With DFT (r2SCAN), we obtain for S1 Sr2 Te1 (10-14) (space group R-3m) a surface energy of 0.4 J/m².
With r²SCAN+rVV10, we obtain for Ag1 C1 N1 (space group R3m) a net moment of 0.0 μB per atom.
With DFT-PBEsol, we obtain for Ir4 Li1 Sc1 Si4 (space group P4/mmm) a net moment of 0.0 μB per atom.
With r²SCAN+rVV10, we obtain for Au1 Hg2 (0001) (space group P63/mmc) a surface energy of 0.4 J/m².
Calculations on S7 Se1 Zn8 (space group Pmn21) with r²SCAN+rVV10 yield an energy of formation of -0.9 eV per atom.
With DFT (r2SCAN), we obtain for Au1 Mg2 Rh1 Sb2 (1 1 2) (space group I-42d) (remark: on the Mg side of (112), nearest to Rh) a barrier to splitting gaseous H2 in r2SCAN of 0.13 eV and a transition-state energy for splitting H2 in r2SCAN of 0.13 eV.
Calculations on O23 Zr57 (space group P321) with DFT (r2SCAN) yield a bulk modulus of 151 GPa.
Calculations on Ga1 Pt1 (space group Pnma) with DFT (r2SCAN) yield a bulk modulus of 110 GPa.
Calculations on KScSe2 (space group C2/c) with hybrid DFT (HSE06) yield an energy of formation of -1.7 eV per atom.
With hybrid DFT (HSE06), we obtain for Sr2MgN2 (space group I4/m) a calculated least direct gap of 0.17 eV.
With DFT (r2SCAN), we obtain for a neutral missing selenium atom in Lu2 Se4 Zn1 (space group P63mc) (Se-rich) a defect formation energy of 3.8 eV.
Calculations on CaHf2N2 (space group P3m1) with DFT (r2SCAN) yield a volume of 15 Å³ per atom.
Calculations on Be2 Ga1 N4 P1 (space group Pnma) with a search for surface states (r²SCAN) yield a calculated semilocal surface band gap of 4.98 eV.
Calculations on GeSb2O6 (space group P312) with r²SCAN+D4 yield an energy of formation of -1.6 eV per atom.
Calculations on Ca3 Si2 Te6 (space group P-31c) with DFT (r2SCAN) yield a shear modulus of 16 GPa and a Young's modulus of 39 GPa.
Calculations on SrLaMgSbO6 (space group P21) with DFT (r2SCAN) yield a bulk modulus of 141 GPa.